Simulation summary

crystal	symmetry	case	method	remark	result
a-InGaO (In:Ga = 3:1)	-	O atom (bonded to 2 In and 1 Ga; 2.86 Å from the defect) at an O vacancy (charge +2; the missing O was bonded to 2 In and 1 Ga; nearest metals Ga at 2.3 Å, In at 2.5 Å, In at 2.5 Å, Ga at 2.6 Å and In at 2.9 Å)	HSE06 on r2SCAN geometries	such values missed their lab check; a learned potential made the glass	quadrupole coupling C_Q of ¹⁷O 4.92 MHz
GaN	P63mc	interstitial Ni at the threading edge (a-type) dislocation, Burgers vector 1/3⟨11-20⟩, line along [0001], glide plane (1-100), core structure: 5/7 ring, one defect per 10.4 Å of line	r2SCAN meta-GGA	this method missed its lab check in Si; an electronic state is unsure	binding energy to the dislocation (positive if they attract, Fermi level 51% of the way up the gap, charge 0 at the core and +1 in the bulk) 4.20 eV; binding energy to the dislocation (positive if they attract, charge +1) 4.14 eV; binding energy to the dislocation (positive if they attract, charge 0) 4.48 eV
WF6 adsorbed on hydroxylated monoclinic ZrO2(-111), with 2.3 terminal OH, 2.3 bridging OH and 2.3 H2O per nm²	-	coverage 0.75 × 10¹⁴ cm⁻², molecular state	r2SCAN+rVV10	partly dissociated, with a bond stretched by over 18%; a bond of the surface opens	deformation energy of the surface 3.46 eV; deformation energy of the adsorbate 5.97 eV; interaction energy of the deformed adsorbate and surface -12.21 eV; nonlocal dispersion term of the adsorption energy -0.59 eV
crystalline InGaZnO4 (R3m) at a substitutional Sb doping level of 1.4×10²¹/cm³ (Ga-site fraction 11.1%)	-	host crystal with unmixed Ga and Zn layers at its undoped r2SCAN lattice constants, regularly spaced neutral dopants on sites with mirror symmetry only, without spin-orbit effects	TASK on r2SCAN geometries	not checked against measurements; another form is close in energy, and other methods may prefer it	mean energy of the Sb p level in the conduction band (above the valence band edge) 5.28 eV; bottom of the Sb p level in the conduction band (above the valence band edge) 5.03 eV; top of the Sb p level in the conduction band (above the valence band edge) 5.64 eV; filling of the Sb p level in the conduction band 0.0 %; share on Sb of the Sb p level in the conduction band 36 %
low-cristobalite SiO2(101) carrying 4.9 single silanol (≡Si–OH) sites per nm²	-	etch step (*O)3SiF + HF(g) + H2O(g) → (*O)2SiF2 + *OH + H2O(g) (HF breaking the Si-O back bond, with H2O as the proton's relay; biaxially strained by -2%), supercell cross-section 1.57 nm²	HSE06-D3(BJ)//r2SCAN+rVV10 with a CCSD(T) cluster correction	not checked against measurements; a better way to the gas may need less	desorption energy of the gaseous product 0.67 eV
Al(CH3)2Cl(ad) → Al(CH3)2(ad) + Cl(ad) on Al/Ir-terminated IrAl(110) precovered with CH2CHCH2 at 2.9 × 10¹⁴ cm⁻²	-	cell cross-section 1.02 nm^2	harmonic transition-state theory on rev-vdW-DF2	this method missed its lab check on clean surfaces' barriers; the layer rearranges into a higher form than its reference, and a lower one may exist; may be too fast, as any rise to the separated fragments isn't counted	log10 of the forward rate constant in s⁻¹ (200 °C) -0.8; log10 of the forward rate constant in s⁻¹ (300 °C) 1.5; log10 of the forward rate constant in s⁻¹ (400 °C) 3.1; log10 of the reaction probability per collision from the gas (300 °C, if the layer doesn't block it) -2.7
monoclinic hafnium oxide	-	(F_O–S_O) defect complex, global-minimum configuration found for each charge state	HSE06 hybrid DFT	the pair may not be bound; not checked against measurements	change in formation energy at a hydrostatic volume change of -1.5% (charge +3, Fermi level at the valence band top) 153 meV; change in formation energy at a hydrostatic volume change of +1.5% (charge +3, Fermi level at the valence band top) -197 meV; change in formation energy at -2% biaxial strain in the (001) plane (charge +3, Fermi level at the valence band top) 253 meV; change in formation energy at +2% biaxial strain in the (001) plane (charge +3, Fermi level at the valence band top) -429 meV; change in formation energy at -1% strain under uniaxial stress along [100] (charge +3, Fermi level at the valence band top) -11 meV; change in formation energy at +1% strain under uniaxial stress along [100] (charge +3, Fermi level at the valence band top) 0 meV
molybdenum	Im-3m	ordered alloy with antimony at a site fraction x = 1/16 on the molybdenum sublattice, Mo15Sb (Pm-3m), neutral cell, [100] uniaxial tension with lateral and shear stresses relaxed	r2SCAN meta-GGA	-	transverse strain (along [010], at 13.7% tensile strain) -4.1 %; transverse strain (along [010], at 15% tensile strain) -4.6 %; transverse strain (along [010], at 17.5% tensile strain) -5.6 %
a bilayer of SnSSe (S-Sn-Se from the bottom) in AbC CaB stacking	-	sites lettered from the bottom, anions in capitals	optB86b-vdW	not checked against measurements	electrostatic potential step (vacuum above minus below) 656.4 mV
interstitial H near the interface of ZrO2/SiO2 on Si(001)	-	1.6 Å inside the amorphous ZrO2 layer from interface 3 (second SiO2/ZrO2 boundary), coordinated by 1 O when q = +1 and by 2 Zr when q = -1	HSE06 hybrid DFT	one site in one model; shallow levels aren't counted; its depth differs with its charge	stable charge with the Fermi level at the VBM of Si 1 e; stable charge with the Fermi level at the CBM of Si -1 e
(110)-oriented silicon in which every top surface atom carries one H atom	-	etch step (*Si)(*SiH)SiF2 + H2O2(g) → (*SiH)SiF2(OH) + *Si(OH) (H2O2 breaking the Si-Si back bond; once the site has reacted with 1 HF), supercell cross-section 1.25 nm²	HSE06-D3(BJ)//r2SCAN+rVV10	its k-points omit Γ, so the gap may be too wide	computed gap of the thin slab with its surface states (before the step) 2.49 eV; highest occupied level of the slab (before the step, relative to vacuum) -5.75 eV; lowest unoccupied level of the slab (before the step, relative to vacuum) -3.26 eV; computed gap of the thin slab with its surface states (after the step, with any gaseous product gone) 2.52 eV; highest occupied level of the slab (after the step, with any gaseous product gone, relative to vacuum) -5.68 eV; lowest unoccupied level of the slab (after the step, with any gaseous product gone, relative to vacuum) -3.15 eV
the reaction SiH4* → SiH3* + H* on Si-terminated tetragonal MoSi2(112) precovered with 4.0 PF3 per nm²	-	1.24 nm² cell	harmonic transition-state theory on RPBE//rev-vdW-DF2	the layer has a lower arrangement that the search missed; the surface itself rearranges; counts from the reactant's rearranged layer; the top may be too high, as its layer is in a higher form than the reactant's; the search may have missed a lower arrangement of the layer	log10 of the reaction probability per collision from the gas (300 °C, if the layer doesn't block it) -12.3
one-OH-one-H-per-dimer Ge(100)-(2×1) with all OH on the same side of the row, after 1.6 nm⁻² of the OH is displaced by F	-	removal of one surface atom as GeF(g), 1.28 nm^2 surface supercell	RPBE//r2SCAN+rVV10	not checked against measurements; an upper bound	removal energy (at the easiest site found, with any ligands taken from the surface) 3.65 eV
Sn(NMe2)4 adsorbed on a free monolayer of WSe2	-	coverage 0.66 × 10¹⁴ cm⁻², molecular state	r2SCAN+rVV10	-	deformation energy of the surface 0.00 eV; deformation energy of the adsorbate 0.13 eV; interaction energy of the deformed adsorbate and surface -0.84 eV; nonlocal dispersion term of the adsorption energy -0.64 eV
a shorted capacitor of polar (Pca21) HfO2 (001) between Ti-ended TiN(111) electrodes	-	8 cation planes thick, rock-salt TiN strained to fit the film, abrupt single-domain model, polarization counted from cubic fluorite, with 1/2 O removed for each outermost cation at its top interface, polarized away from the top interface	LDA on r2SCAN+rVV10 geometries	not checked against measurements	out-of-plane electric field in the film (negative if it opposes the polarization) 0.4 MV/cm
Si–N bond cleavage in Si(CH3)(NH2)2-NHSiH3 (SiCN cluster model) by two HF molecules in aqueous solution	-	reactants plus 3 explicit H2O, preformed etchant complex conc. 1 M, associative mechanism	PBE0-D3(BJ)/SMD//B3LYP-D4	this method missed its lab check; the change with temperature is unreliable; probably overstates the barrier, as another protonated group would leave first; ωB97M-V's Si-N barriers are far below those from measured etch rates	log10 of the Eyring rate per bond in s⁻¹ (80 °C, 1 mol/L of preassociated etchant) 6.4
MgO(100) (clean surface)	-	I atom (bonded to Si, and to Mg of the surface; one of 2 alike) of intact adsorbed SiH2I2, adsorbate coverage of 0.71 per nm²	r2SCAN+rVV10	-	bond length I-Si 2.64 Å; bond length I-Mg (to the surface) 3.06 Å; height above the adsorbate-free surface's top heavy atom 3.1 Å
hydroxylated α-Al2O3(0001) with 15.3 bridging OH/nm²	-	reaction O-AlMe(OiPr)* + H2O2 → O-Al(OMe)(OiPr)* + H2O (oxidant's insertion; following O-H* + AlMe2(OiPr) → O-AlMe(OiPr)* + CH4; the grafted Al is bonded to one O and one OH of the surface), periodic surface cell, 1.37 nm²	ωB97M-V//r2SCAN+rVV10	not checked against measurements	adsorption energy before reaction (negative if bound) -0.94 eV; reaction energy (from the separated reactants to the separated products) -4.00 eV; reaction energy (from the separated reactants to the adsorbed products, before desorption) -4.69 eV; desorption energy of the gaseous product 0.69 eV
amorphous In-Ga-Zn oxide (In:Ga:Zn = 1:2:1)	-	In atom (bonded to 5 O; 3.98 Å from the defect) at an O vacancy with one H 3.9 Å away (charge -1; as H on metal; the missing O was bonded to 2 Ga and 1 Zn; the metals nearest to the vacant site are Ga at 1.3 Å, Ga at 2.1 Å, In at 2.1 Å, Ga at 3.3 Å and Ga at 3.4 Å)	r2SCAN meta-GGA	such values missed their lab check, which had only other elements; a learned potential made the glass; metals trap two of the electrons, and in HSE06 such forms are almost never as stable as charge +1; the sign means little, as η is near 1	quadrupole coupling C_Q of ¹¹⁵In -75 MHz; field-gradient asymmetry η 1
β-Ga2O3	C2/m	Li on Ga's site next to Ti on Ga's site, charge +1, spin 1, on the Ga site with 4 O at a mean 1.84 Å and the Ga site with 6 O at a mean 2.00 Å, about C1 symmetry, nucleus: O with 3 Ga at 1.85 to 2.01 Å, 3.93 Å from the atom with the most spin	r2SCAN on HSE06 geometries	in a test radical the isotropic part was over 25% off the all-electron value	isotropic ¹⁷O hyperfine coupling a -24.4 MHz; axial ¹⁷O hyperfine coupling b (A∥ = a + 2b) -16.8 MHz
InP	F-43m	ordered alloy with Mg on 1 of 8 In sites, neutral In7MgP8 cell of symmetry F-43m, in shear on (111) along [11-2], other stresses relaxed	DFT (PBEsol)	-	true shear stress (at 1.4% shear strain) 0.24 GPa; true shear stress (at 3.5% shear strain) 0.59 GPa; true shear stress (at 7% shear strain) 1.14 GPa; true shear stress (at 10.5% shear strain) 1.65 GPa; true shear stress (at 14% shear strain) 2.10 GPa; true shear stress (at 17.5% shear strain) 2.47 GPa
P63mc 4H-SiC with 6.25% Be occupancy of the C sublattice (3.0×10²¹ cm⁻³)	-	periodic neutral impurity centers of 3m symmetry, pseudo-cubic site with a first shell of 4 Si, pristine r2SCAN lattice vectors, non-SOC calculation	TASK on r2SCAN geometries	not checked against measurements; another form is close in energy, and other methods may prefer it; the valence band edge is ill-defined	computed mean energy of the third-lowest majority-spin impurity band in the gap (above the valence band edge) 1.49 eV; computed bottom of the third-lowest majority-spin impurity band in the gap (above the valence band edge) 0.83 eV; computed top of the third-lowest majority-spin impurity band in the gap (above the valence band edge) 2.26 eV; filling of the third-lowest majority-spin impurity band in the gap 33 %; share on Be of the third-lowest majority-spin impurity band in the gap 29 %; share on Be's neighbors of the third-lowest majority-spin impurity band in the gap 36 %
second transition state in the aqueous oxidation of the Si-H bond of Si(SiH3)(OH)2-H (a cluster model of silicon) by peracetic acid	-	3 further explicit waters, etchant at 1 mol/L, multistep oxidation; at this point: H-O forms, Si-H breaks and O-O breaks	ωB97M-V/SMD//B3LYP-D4	-	Si-H Wiberg bond order (bond to the leaving group) 0.63; intrinsic atomic orbital charge on the central Si 1.31 e; intrinsic atomic orbital charge on the leaving H -0.17 e
SiH2Cl–Cl bond-breaking step SiH2Cl2* → SiH2Cl* + Cl* on Si-terminated CoSi2(111) with 3.6 CO nm⁻² preadsorbed	-	cell cross-section 1.12 nm^2	harmonic transition-state theory on rev-vdW-DF2	this method missed its lab check on clean surfaces' barriers	log10 of the forward rate constant in s⁻¹ (200 °C) 3.4; log10 of the forward rate constant in s⁻¹ (300 °C) 4.9; log10 of the forward rate constant in s⁻¹ (400 °C) 5.9; log10 of the backward rate constant in s⁻¹ (300 °C, per site at unit coverages) 2.4; log10 of the reaction probability per collision from the gas (300 °C, if the layer doesn't block it) -7.3